oxygen interstitial near the heterointerface of an amorphous HfO₂ film on amorphous Al₂O₃, 1.8 Å deep in the a-HfO₂ layer measured from interface 1, with bonds to 2 Al and 1 O when charged +2, and to 4 Al when charged -2 by HSE (remark: one site in one model; a metastable level; the glass itself may hold the carrier; the defect moves or rebonds away from this site; its depth differs with its charge; this method missed its lab check; includes rebonding) => ε_vert(+2→+1) − E_VBM(a-HfO₂) 5.18 eV, ionic relaxation energy in charge state +1 after a vertical transition from charge state +2 4.30 eV, configuration-coordinate difference ΔQ between the +2 and +1 charge states 12.4 amu^½ Å